DFT results

compound, space group, case, theory, remark, result
RbClF2, "R-3m, rhombohedral", -, GGA-PBEsol, doubtful, harmonic mean of the directional hole effective masses 3.787 m_0
SnZnO2, P63mc, -, r²SCAN, -, harmonic mean of the directional hole effective masses 0.815 m_0
Zn2HgCd3S6, "P3m1, trigonal", -, GGA-PBEsol, -, harmonic mean of the directional hole effective masses 0.337 m_0; Voigt–Reuss–Hill shear modulus 20.58 GPa; Young's modulus E in the Hill approximation 55.84 GPa; elastic modulus C11 90.27 GPa; elastic modulus C12 51.75 GPa
Mo2TeSe3, "C2/m, monoclinic", -, r²SCAN+D3(BJ), -, harmonic mean of the directional hole effective masses 1.145 m_0; maximum phonon frequency at Γ (simulation cell) 340.8 cm-1
Na3SbS4, P-43m, -, optB88-vdW, doubtful, harmonic mean of the directional hole effective masses 2.708 m_0
ScNa2O6Cl, "R-3, rhombohedral", -, GGA-PBEsol, -, harmonic mean of the directional hole effective masses 2.806 m_0; Voigt–Reuss–Hill shear modulus 79.02 GPa; Young's modulus E in the Hill approximation 199.1 GPa; elastic modulus C11 254.7 GPa; elastic modulus C12 90.03 GPa
BiCd2MgClI2, "Pm, monoclinic", -, EV93, -, harmonic mean of the directional hole effective masses 0.187 m_0
CdMgSSe, "P3m1, trigonal", under an applied pressure of 6 GPa, WC, -, harmonic mean of the directional hole effective masses 0.506 m_0
HgLi4N2, "R-3m, rhombohedral", -, r²SCAN, -, harmonic mean of the directional hole effective masses 1.169 m_0
La4Se3S3, "Pmc21, orthorhombic", -, r²SCAN+SOC, -, harmonic mean of the directional hole effective masses 0.601 m_0; mixing energy relative to La2S3 and La2Se3 in the Pnma structure 11.71 meV per atom
Ca2CdI2Br4, C2/m, -, rVV10, -, harmonic mean of the directional hole effective masses 0.940 m_0; Voigt–Reuss–Hill shear modulus 8.45 GPa; Young's modulus E in the Hill approximation 21.84 GPa; maximum phonon frequency at Γ (simulation cell) 224.8 cm-1; mixing energy relative to Ca2CdI6 and Ca2CdBr6 in the C2/m structure 5.773 meV per atom; VRH Poisson's ratio 0.292
AlGaInSb3, "Cmc21, orthorhombic", -, r²SCAN, -, harmonic mean of the directional hole effective masses 0.120 m_0
Ba4Cl3FAt4, I-42m, -, SCAN+rVV10, -, harmonic mean of the directional hole effective masses 0.853 m_0
magnesium germanium arsenide, "Pna21, orthorhombic", -, GGA-PBEsol, -, harmonic mean of the directional hole effective masses 0.178 m_0; Voigt–Reuss–Hill shear modulus 24.24 GPa; Young's modulus E in the Hill approximation 63.61 GPa; VRH Poisson's ratio 0.312; longitudinal wave speed c_L in a polycrystal 4.621 km s⁻¹
Cs2Mg2SbBi, P4mm, -, r²SCAN, -, harmonic mean of the directional hole effective masses 0.495 m_0
MgBaTe2, "R-3m, rhombohedral", -, r²SCAN, -, harmonic mean of the directional hole effective masses 0.343 m_0
Au2SrBa4S8, "I4/mmm, tetragonal", -, TASK, -, harmonic mean of the directional hole effective masses 0.608 m_0
GaAlIn2O6, "Cm, monoclinic", -, r²SCAN, doubtful, harmonic mean of the directional hole effective masses 1.585 m_0
SnBaS3, "C2/m, monoclinic", -, r²SCAN, doubtful, harmonic mean of the directional hole effective masses 0.646 m_0
Al2ScB2N5, "Imm2, orthorhombic", -, SCAN, -, harmonic mean of the directional hole effective masses 1.772 m_0
RbTlGeCl5Br, Imm2, -, MVS, -, harmonic mean of the directional hole effective masses 1.378 m_0
SrB2C2, I4/mcm, -, r²SCAN, -, harmonic mean of the directional hole effective masses 0.513 m_0
Ga3AlBa2O8, "P1, triclinic", -, r²SCAN, -, harmonic mean of the directional hole effective masses 1.798 m_0; maximum phonon frequency at Γ (simulation cell) 868.9 cm-1; mixing energy relative to BaAl2O4 and BaGa2O4 in the Ama2 structure 2.689 meV per atom
TaAsO5, "P4/nmm, tetragonal", -, vdW-DF2, doubtful, harmonic mean of the directional hole effective masses 2.622 m_0